Calculated properties

r2SCAN+rVV10 predicts that K3Pt2S4 (Cmcm, #63) has a plasma frequency of 1.08 eV, a root-mean-square Fermi velocity of 1.74 ×10⁵ m/s, a ρ·λ of 91.2 ×10⁻¹⁶ Ω m², a lowest Drude plasma frequency of 0.27 eV, a maximum plasma energy ħω_p of 1.77 eV and a resistivity–mean free path product along the best axis of 39.5 ×10⁻¹⁶ Ω m².